Calculated properties

| compound | system | method | remark | result |
|---|---|---|---|---|
| aqueous-phase ligand exchange [Co(H₂O)₆]²⁺ + HO₂⁻ → [Co(HO₂)(H₂O)₅]⁺ + H₂O | ligand, in any protonation state: peroxide | ωB97M-V/C-PCM//B3LYP-D4 with no outer waters | the same calculation in ωB97M-V/SMD missed its lab check | decadic logarithm of the complexation constant at 25 °C 18.0 |
| the aqueous equilibrium [Al(H3SiO4)(H2O)5]²⁺ + H3SiO4⁻ ⇌ [Al(H3SiO4)2(H2O)4]⁺ + H2O | ligand, in any protonation state: silicate | ωB97M-V/C-PCM//B3LYP-D4 with no outer waters | the same calculation in ωB97M-V/SMD missed its lab check | decadic logarithm of the complexation constant at 25 °C 25.7 |
| [Cu(NH₃)₃(H₂O)₂]^2+ + NH₃ <=> [Cu(NH₃)₄(H₂O)]^2+ + H₂O (aqueous) | - | PBE0-D3(BJ)/SMD//B3LYP-D4 with 12 explicit outer waters | the same calculation in ωB97M-V/SMD missed its lab check; the method's mean absolute error on like measurements is 2.2 log units | decadic logarithm of the complexation constant at 25 °C 2.0 |
| ligand-exchange equilibrium [Zn(C₂H₈N₂)(H₂O)₄]²⁺ + C₂H₈N₂ ⇌ [Zn(C₂H₈N₂)₂(H₂O)₂]²⁺ + 2 H₂O in water | ligand, in any protonation state: ethylenediamine | ωB97M-V/C-PCM//B3LYP-D4 with no outer waters | the same calculation in ωB97M-V/SMD missed its lab check | decadic logarithm of the complexation constant at 25 °C 12.0 |
| reaction [Ru(H₂O)₆]²⁺ + C₅H₇O₂⁻ ⇌ [Ru(C₅H₇O₂)(H₂O)₄]⁺ + 2 H₂O in aqueous solution | ligand, in any protonation state: acetylacetonate | ωB97M-V/SMD//B3LYP-D4 with 12 explicit outer waters | this method missed its lab check; the method's mean absolute error on like measurements is 1.8 log units; a structure keeps a stray imaginary mode | decadic logarithm of the complexation constant at 25 °C 12.2; standard Gibbs energy of reaction (ΔrG°) at 25 °C -69.7 kJ/mol |
| displacement of 3 H₂O from [Pb(H₂O)₆]²⁺ by F⁻ to yield [PbF(H₂O)₃]⁺ in water | - | r²SCAN-D4/SMD//B3LYP-D4 with 12 explicit outer waters | the same calculation in ωB97M-V/SMD missed its lab check; the method's mean absolute error on like measurements is 1.9 log units | decadic logarithm of the complexation constant at 25 °C 1.6 |
| S₂O₃²⁻ binding to [In(H₂O)₆]³⁺ in water to give [In(S₂O₃)(H₂O)₅]⁺ with release of H₂O | ligand, in any protonation state: thiosulfate | PBE0-D3(BJ)/SMD//B3LYP-D4 with 12 explicit outer waters | the same calculation in ωB97M-V/SMD missed its lab check; the method's mean absolute error on like measurements is 2.2 log units; a structure keeps a stray imaginary mode | decadic logarithm of the complexation constant at 25 °C 6.0 |
| binding of Cl⁻ to [CdCl₂(H₂O)₄] in water to give [CdCl₃(H₂O)₃]⁻ and H₂O | - | LC-ωPBE-D3(BJ)/SMD//B3LYP-D4 with no outer waters | the same calculation in ωB97M-V/SMD missed its lab check; the method's mean absolute error on like measurements is 8.8 log units | decadic logarithm of the complexation constant at 25 °C 6.2 |